Calculated properties

compound; system; functional; remark; result
OH-terminated amorphous HfO2 (6.7 OH nm⁻²); "bis(cyclopentadienyl)dimethylhafnium adsorbed on a full inhibitor layer of acetylacetone (enol) (bound by Hacac + OH* → C5H7O2* + H2O; 3.3 per nm²), 10 Pa gas pressure, 1.19 nm² cell"; transition-state theory on optB88-vdW//r²SCAN+rVV10; "not checked against measurements; one patch of a glass that a learned potential made; with estimated vibrations"; log10 θ_mol,eq (fractional, non-reactive) at 250 °C -6.6
W(110) (clean surface); "tetraisopropoxohafnium adsorbed on a full inhibitor layer of (dimethylamino)trimethylsilane (bound by SiMe3(NMe2) → SiC5H14N* + ½ H2; 2.0 per nm²), less one molecule per cell,, 10 Pa gas pressure, 1.48 nm² cell"; transition-state theory on r²SCAN+rVV10; "not checked against measurements; with estimated vibrations"; log10 θ_mol,eq (fractional, non-reactive) at 250 °C -5.1
bare Ru(0001); "RuO4 adsorbed on a full inhibitor layer of 1,2,4-triazole (bound by triazole → C2H3N3*; 3.8 per nm²), less one molecule per cell,, 1.57 nm² cell, gas at 10 Pa"; transition-state theory on rev-vdW-DF2//r²SCAN+rVV10; "not checked against measurements; with estimated vibrations"; log10 θ_mol,eq (fractional, non-reactive) at 250 °C 0.0
bare Cu(111); "HfCl4 adsorbed on a full inhibitor layer of CF3COOH (bound by CF3COOH → C2O2F3* + ½ H2; 6.1 per nm²), 1.48 nm² cell, gas at 10 Pa"; transition-state theory on r²SCAN+rVV10; "not checked against measurements; with estimated vibrations"; log10 θ_mol,eq (fractional, non-reactive) at 250 °C -9.7
OH-terminated amorphous SiO2 (4.1 OH nm⁻²); "NH3 adsorbed on a full inhibitor layer of (dimethylamino)trimethylsilane (bound by SiMe3(NMe2) + H* → SiC3H9* + C2H7N; 2.8 per nm²), 10 Pa gas pressure, 1.45 nm² cell"; transition-state theory on ωB97M-V//r²SCAN+rVV10; "r2SCAN+rVV10 missed its lab check on layers' densities and losses; one patch of a glass that a learned potential made; the slab has a lower form"; log10 θ_mol,eq (fractional, non-reactive) at 250 °C -7.8
OH-terminated amorphous Al2O3 (7.2 OH nm⁻²); "WCl5 adsorbed on a full inhibitor layer of acetylacetone (enol) (bound by Hacac + OH* → C5H7O2* + H2O; 3.6 per nm²), 10 Pa gas pressure, 1.11 nm² cell"; transition-state theory on r²SCAN+rVV10; "not checked against measurements; one patch of a glass that a learned potential made; the slab has a lower form; with estimated vibrations"; log10 θ_mol,eq (fractional, non-reactive) at 400 °C -8.7
Mo(110) (clean surface); "Mo(CO)6 adsorbed on a full inhibitor layer of ethanethiol (bound by EtSH → C2H5S* + ½ H2; 5.9 per nm²), less one molecule per cell,, 10 Pa gas pressure, 1.54 nm² cell"; transition-state theory on optB88-vdW//r²SCAN+rVV10; "not checked against measurements; with estimated vibrations"; log10 θ_mol,eq (fractional, non-reactive) at 250 °C -10.8
pristine TiN(100); "tetrakis(dimethylamido)molybdenum adsorbed on a full inhibitor layer of bis(dimethylamino)dimethylsilane (bound by SiMe2(NMe2)2 → SiC4H12N* + C2H6N*; 1.1 per nm²), less one molecule per cell,, 10 Pa gas pressure, 1.78 nm² cell"; transition-state theory on rev-vdW-DF2//r²SCAN+rVV10; "not checked against measurements; with estimated vibrations"; log10 θ_mol,eq (fractional, non-reactive) at 250 °C 0.0
β-Si3N4(0001) with 6.0 OH and 6.0 NH per nm²; HfCl4 adsorbed, 1.50 nm² cell, gas at 10 Pa; transition-state theory on rev-vdW-DF2//r²SCAN+rVV10; "not checked against measurements; includes a surface proton's move; the slab has a lower form"; log10 θ_mol,eq (fractional, non-reactive) at 250 °C -2.2
amorphous InGaZnO4 with 6.9 OH per nm²; bis(ethylcyclopentadienyl)ruthenium adsorbed, 1.16 nm² cell, gas at 10 Pa; transition-state theory on HSE06-D3(BJ)//r²SCAN+rVV10; "not checked against measurements; crowded by its periodic images; one patch of a glass that a learned potential made; the slab has a lower form"; log10 θ_mol,eq (fractional, non-reactive) at 250 °C -1.6